Computed values

Formula  Symmetry  System  Functional  Remark  Result
activated complex in the gas-phase protolytic reaction IrCl3 + HN(CH3)2 → Ir(N(CH3)2)Cl2 + HCl  -  triplet path  ωB97X-D3(BJ)  -  magnitude of the imaginary frequency 447 cm-1; total Hirshfeld charge on the first reactant's atoms -0.15 e; net spin population on the first reactant's atoms 1.69
α-cristobalite SiO2(101) with 4.9 single silanols per nm²  -  band of the O-H stretch of weakly hydrogen-bonded OH bonded to Si (the higher in wavenumber of 2 such; 2 modes per cell) at the reacting site before the step O-H* + Hf(NEt2)4 → O-Hf(NEt2)3* + HNEt2, 1.6 nm² cell  PBEsol  not checked against measurements  infrared intensity (per cell, field normal to the surface) 3.4 km/mol
Σ99 (771)[1-10] symmetric tilt grain boundary in rock-salt MgO  -  -  HSE06  from thin grains and few k-points, so it can be tenths of an eV off; a lower structure may exist; may depend on the cell's size  calculated band gap 5.53 eV; highest occupied level relative to the bulk valence band maximum 0.51 eV; lowest empty level relative to the bulk conduction band minimum -0.50 eV
diamond-cubic Ge  Fd-3m  pair made of a substitutional carbon impurity and a substitutional carbon impurity, net spin 0 μB at charge -2 and 1 μB at charge -3, in a metastable form at charge -2  r2SCAN  a lower electronic state was found; the pair isn't bound at some charges; such values missed their lab check  relaxation energy (charge -2, from the geometry of charge -3) 0.07 eV; Huang Rhys factor (charge -2, from the geometry of charge -3) 4.9; effective phonon energy (charge -2, along the -2/-3 configuration coordinate) 15 meV; relaxation energy (charge -3, from the geometry of charge -2) 0.10 eV; Huang Rhys factor (charge -3, from the geometry of charge -2) 5.8; effective phonon energy (charge -3, along the -2/-3 configuration coordinate) 17 meV